Computed values

MgCu2 (Fd-3m), (100) surface, ending in half a plane of Mg over 2 Cu by r²SCAN → isotropic surface stress f (tensile positive) 0.6 N/m
wurtzite gallium(III) nitride, pair made of a germanium-on-gallium substitution and a beryllium-on-gallium substitution by r²SCAN → lowest energy found at a separation of 4.5 Å relative to the nearest-neighbor pair (charge state 0) 0.14 eV
3C-carborundum, interstitial potassium (K_i) diffusion, 1+ charge state, unpaired electrons: 2 by RPA+ on r2SCAN's orbitals (remark: If the spin changes on the way, to 0 unpaired electrons, the barrier in r2SCAN could be as low as 1.42 eV; If the spin changes on the way, to 0 unpaired electrons, the barrier in HSE06 could be as low as 1.24 eV; this method missed its lab check) → migration energy Em for 3D transport 1.63 eV
Tb3WO6(BO3) (P63), (11-20) facet, Tb-terminated, with TbO2 beneath, from the bulk band edges by HSE06 (remark: 4f levels left out) → EA 1.65 eV
ordered Cd0.5Zn0.5Te (Cm), (010) facet, CdZnTe2-terminated, with CdZnTe2 beneath by r2SCAN+rVV10 → outward relaxation of surface Cd atoms relative to the slab center -0.52 Å, outward relaxation of surface Zn atoms relative to the slab center -0.60 Å
defect chalcopyrite zinc selenogallate, selenium monovacancy by HSE06 → E(0/2+) - E_VBM 0.97 eV, E_CBM - E(0/2+) 1.55 eV, E(2-/0) - E_VBM 2.18 eV, E_CBM - E(2-/0) 0.33 eV
Y3ScO6 (Cmc21), interstitial H by r2SCAN with HSE06 band edges → E(-/+) - E_VBM 3.35 eV, E_CBM - E(-/+) 2.04 eV
Ca3Ge2As4 (P21/c), sulfur-on-arsenic substitution, reduced coordinates (0.0, 0.56, 0.75), position 4e by HSE06 → E(-/+) - E_VBM 1.04 eV, E_CBM - E(-/+) 0.18 eV
BaAg2SnSe4 (I222), Ba on Sn's site, in the growth that favours it most by r2SCAN+rVV10 with HSE06 band edges (remark: further charges may be stable) → formation energy E_f of the defect with charge 0 for a Fermi level at the top of the valence band 2.38 eV, formation energy E_f of the defect with charge -1 for a Fermi level at the top of the valence band 2.41 eV, formation energy E_f of the defect with charge -2 for a Fermi level at the top of the valence band 2.54 eV
Ti4Ni2O (Fd-3m), (110) facet, terminated by 2 Ti, with TiO beneath by r²SCAN → WF 3.53 eV
hexagonal antiperovskite Ba3SbN (P63/mmc), chromium-on-barium substitution by HSE06 (remark: further charges may be stable) → E(+/2+) - E_VBM 0.27 eV, E_CBM - E(+/2+) 1.16 eV, E(0/+) - E_VBM 0.67 eV, E_CBM - E(0/+) 0.76 eV
CoMnO3 (R-3), (0001) facet, Co-terminated, with 3 O beneath by r2SCAN+U → outward relaxation of surface Co atoms relative to the slab center -0.46 Å
m-hafnium dioxide, pair made of a silicon-on-hafnium substitution and a magnesium-on-hafnium substitution by HSE06 → Eb ((Mg_Hf–Si_Hf)^{2-} formed from Mg_Hf^{2-} + Si_Hf^{0}, energy released on pairing) 0.60 eV
MoSSe (R3m), configurationally random alloy by HSE06 → conduction band edge near k = (0.33, 0.33, 0) relative to the VBM 1.50 eV, conduction band edge near k = (0.33, 0.34, 0.5) relative to the VBM 1.51 eV
cubic barium difluoride (Fm-3m), sodium-on-barium substitution by DD-RSH-CAM (remark: further charges may be stable) → E(-/0) - E_VBM 4.00 eV, E_CBM - E(-/0) 8.47 eV
TaRhS4 (Pmn21) by r2SCAN+rVV10 → minimum Ta–S interatomic distance 2.32 Å, minimum Rh–S interatomic distance 2.36 Å